Q: What does HSE06 give for vanadium (V, which isn't a vacancy) on C's site in C (Fd-3m) (charge -1, spin 1, about Td symmetry, nucleus: C with 4 C at 1.52 to 1.55 Å, 3.92 Å from the atom with the most spin, mean of 12 alike)?
A: The A(¹³C) principal value (smallest in magnitude) is -0.19 MHz, the intermediate-magnitude principal value of the ¹³C hyperfine tensor is -0.25 MHz, the ¹³C hyperfine principal value Azz (largest in magnitude) is 0.75 MHz and the part of the ¹³C hyperfine constant a_iso due to core-electron spin polarization is -0.03 MHz.